First-principles data

Task: estimate the HSE06 result for an Al-on-Zr substitution neighboring an Y-on-Zr substitution in m-zirconium oxide (charge -1, spin 1/2, about C1 symmetry, nucleus: Zr with 7 O at 2.03 to 2.33 Å, 3.72 Å from the atom with the most spin) (remark: this charge is never the stable one; the isotropic part lacks core polarization).
Answer: axial ⁹¹Zr hyperfine coupling b (A∥ = a + 2b) -1.20 MHz